YHSe [P-6m2] | strained cells' levels (r²SCAN, without spin-orbit coupling) | deformation potential E_def of the valence band 1.4 eV